Simulation summary

| Crystal | Space group | Method | Bulk modulus [GPa] |
|---|---|---|---|
| cubic AlNb6Pb | Pm-3 | PET-OMAD-S (machine-learned potential) | 145 |